At the r2SCAN level, YP3O9 (space group Cc, no. 9) shows an electron DOS effective mass of 0.56 m0, a N_c at room temperature of 1.1e+19 cm^-3, an energy separation to the next conduction band of 0.65 eV, a hole effective mass of 8.3 m0, a hole density-of-states effective mass of 11 m0 and an effective density of states in the valence band at room temperature of 8.7e+20 cm^-3. At the r²SCAN+rVV10 level, Mg8InBi6 (space group R-3, no. 148) (remark: metallic, and in good metals electrons carry most of the heat) shows a B/G ratio of 2.52, a longitudinal wave velocity of 3.18 km/s, a transverse acoustic velocity of 1.62 km/s, an average sound velocity of 1.82 km/s, a characteristic Debye temperature Θ of 178 K and a minimum lattice thermal conductivity κ_min of 0.39 W/m·K. According to r²SCAN+rVV10 shifted to the HSE06 gap, Sn2TeI2 (space group R-3m) has an ordinary-ray index of refraction at a wavelength of 589 nm of 4.81 and a refractive index n_c at 589 nm of 4.59. According to r²SCAN+rVV10, CO2 (space group P42/mnm, no. 136) has an electron DOS effective mass of 0.71 m0, a N_c at room temperature of 1.5e+19 cm^-3, an energy separation to the next conduction band of 0.94 eV, a hole effective mass of 3.0 m0, a hole density-of-states effective mass of 11 m0 and an effective density of states in the valence band at room temperature of 9.4e+20 cm^-3.